We ran r2SCAN on manganese copper arsenide (Mn₄Cu₃As₄) (P4̄2m) and found that its site magnetic moment (max.) is 3.94 μ_B, its spontaneous magnetization is 0.00 T, its spin polarization ratio at the Fermi energy (absolute value) is 0.0 % and its energy advantage of parallel spin alignment over the best alternative arrangement is -178 meV per magnetic atom. We ran r2SCAN on the (311) surface of Pt₃Al intermetallic (Fm3̄m) and found that its E_vac − EF is 5.3 eV. We ran r2SCAN on SiO2: α-quartz with 1 N and 3 H added, in charge state +1, structure bfadc3 and found that its ΔE vs. initial structure is -1.42 eV. We ran r2SCAN+rVV10 on mercuric sulfate (Pmn2₁) and found that its net magnetization is 0.0 μB/atom. We ran r2SCAN on CsLa₅H₅S₄ (R3m) and found that its net magnetization is 0.0 μB/atom. We ran r2SCAN+rVV10 on barium copper telluride (BaCu₂Te₂) (I4/mmm) and found that its volumetric mass density is 6.81 g/cc, its E_compound − E_competing phases is 66 meV atom⁻¹ and its cohesive energy per atom is 3.92 eV/atom. We ran our DFT code (r2SCAN) on GaAs containing 10^19 Be atoms/cm³, grown at 1000 °C and anion richness 0.4 (0 = anion-poor, 1 = anion-rich) and found that its log₁₀ of the hole density in cm⁻³ is 19.00, its common logarithm of the compensating charge per cubic centimetre is 13.02, its log₁₀ of the solute saturation concentration in cm⁻³ is 20.65 and its supersaturation in energy terms is -0.918 eV. When Si: the Si(001) surface with 1 B and 3 Ge added, and 1 Si removed, structure 8031fc is calculated with our DFT code (PBEsol), the ΔE vs. initial structure is -1.54 eV. We ran r2SCAN on CdTa(BF₄)F₆ (P2₁/c) and found that its atomic volume is 13 Å³ per atom. We ran VASP (PBE, initial state) on the HO–Si(μ-CH₂)Si–F surface dimer (strain ε = +0.5%) and found that its Si 2p binding energy shift of the left atom is 0.11 eV and its ΔEB(Si 2p) of the right atom is 0.72 eV. When IrPt₅Sn₂ intermetallic (I4mm) is calculated with r2SCAN, the volumetric mass density is 17.96 g/cc, the E_compound − E_competing phases is 169 meV atom⁻¹, the cohesive energy per atom is 5.46 eV/atom and the density of states at the Fermi energy is 0.97 per eV per atom. We ran BEEF-vdW on lanthanum silver oxide (LaAgO₂) (R3̄m) and found that its weighted surface energy of the Wulff shape is 0.57 J/m², its surface area fraction of the dominant form on the equilibrium crystal shape is 86 %, its flatness of the crystal's equilibrium form is 1, its elongation of the equilibrium crystal habit is 1.54 and its energy of formation for a particle 5 nanometres in size is -2.153 eV/atom. When LiNpO4 (Cmmm) is calculated with DD-r2SCANH with spin-orbit coupling, the DD-r²SCANH Eg(min. direct) − Eg(fundamental) is 0.04 eV. We ran r2SCAN on Sc₂Mg₂Hf₃Al₁₃ intermetallic (P4mm) and found that its formation energy from the elements is -0.4 eV/atom. When ordered Na₀.₅Li₀.₅BaH₃ (Fm3̄m) is calculated with r2SCAN, the volumetric mass density is 3.71 g/cc, the E_compound − E_competing phases is 13 meV atom⁻¹ and the cohesive energy per atom is 2.62 eV/atom. We ran PBEsol on barium cerium oxide (Ba₂CeO₄) (Pbam) and found that its computed lowest direct bandgap is 2.42 eV. We ran VASP (PBEsol, Makov-Payne) on three-coordinate oxygen vacancy neighboring niobium and aluminum in HfO₂ at a relative chemical potential Δμ(O) of −4 eV and found that its adiabatic detrapping energy of the first captured electron is 1.55 eV, its E_relax for the first trapped electron is 0.858 eV, its optical ionisation energy of the first captured electron is 2.41 eV, its effective electron correlation energy U is 0.425 eV and its binding energy is 0.828 eV. We ran HSE06 on RbSn2Te2Cl (Pmn21) and found that its atomic volume is 35 Å³ per atom. We ran r2SCAN+rVV10 on the (110) surface of YbRh intermetallic (Pm3̄m) and found that its surface energy σ is 1.6 J/m². When W₂O₅Cl₂ (Fmm2) is calculated with HSE06, the computed lowest direct bandgap is 3.38 eV. When silver cadmium gallium sulfide (Ag₂CdGa₂S₅) (P2₁) is calculated with r2SCAN, the computed band-gap energy is 1.5 eV. When iridium monoboride (P6̄m2) is calculated with r2SCAN+rVV10, the volumetric mass density is 15.77 g/cc, the E_compound − E_competing phases is 30 meV atom⁻¹, the cohesive energy per atom is 7.15 eV/atom and the density of states at the Fermi energy is 0.41 per eV per atom. When the (100) surface of zinc gallium aluminum selenide (ZnGaAlSe₄) (I4̄) is calculated with r2SCAN+rVV10, the semilocal IP is 6.89 eV and the EA (semi-local DFT) is 4.60 eV. We ran learned potential, on a structure that it relaxed and DFT didn't on the (111) surface of PdInSn intermetallic (F4̄3m) and found that its hydrogen adsorption energy predicted by a machine-learning interatomic potential on a structure optimised by the potential rather than by DFT is 0.13 eV, its chlorine adsorption energy predicted by a machine-learning interatomic potential on a structure optimised by the potential rather than by DFT is -0.89 eV and its ML-potential ΔE_ads(CH₃) on the ML-relaxed, not DFT-relaxed, structure is 0.68 eV. We ran G0W0 with the Bethe-Salpeter equation (from r2SCAN) on scheelite calcium tungsten oxide and found that its computed optical energy gap from BSE on top of G0W0 is 5.05 eV, its energy of the lowest-lying direct excitonic state at the G₀W₀+BSE level is 5.05 eV and its computed Eb of the optical-gap exciton is 1.49 eV. When monoclinic Ba₂BiSbO₆ is calculated with r2SCAN, the computed band-gap energy is 2.3 eV. When the (131) surface of terbium cobalt germanide (TbCoGe₂) (Cmcm) is calculated with PET-MAD, on a structure that it relaxed and DFT didn't, the MLIP adsorption energy of CH₃ (MLIP-relaxed structure) is 0.03 eV. We ran HSE06 on YBi₂O₄Br (P4/mmm) and found that its computed lowest direct bandgap is 2.85 eV. When CsIn2F7 (Cmmm) is calculated with HSE06, the computed band-gap energy is 6.1 eV. We ran r2SCAN+rVV10 on Na₃TaI₂F₆ (P3̄) and found that its volumetric mass density is 4.12 g/cc, its E_compound − E_competing phases is 21 meV atom⁻¹ and its cohesive energy per atom is 4.46 eV/atom. We ran RPBE on the (112) surface of lanthanum iridium silicide (LaIrSi) (I4₁md) and found that its RPBE energy barrier for dissociative chemisorption of N₂(g) is 1.19 eV, its RPBE energy of the N₂ dissociation transition state relative to the gas-phase molecule and clean surface is 1.19 eV and its RPBE energy of N₂ fragments coadsorbed on neighboring sites is 0.55 eV. We ran our DFT code (r2SCAN) on Ge:Ga ([Ga] = 10^19.9 cm⁻³) grown at 900 °C and found that its log₁₀ of the hole density in cm⁻³ is 19.90 and its supersaturation in energy terms is -0.758 eV.